Compound & Space group & Method & Mean distance from Sr to its 16 nearest neighbours [Å] \\
\hline
SrCaAuZn$_{3}$ & Cm & DFT (r2SCAN) & 3.418 \\
SrCa3Pd4Ag4 & Pmm2 & DFT (r2SCAN) & 3.333 \\